Simulation summary

V₄Rh (space group C2/m), (421̄) face; r²SCAN; E_vac − EF 3.80 eV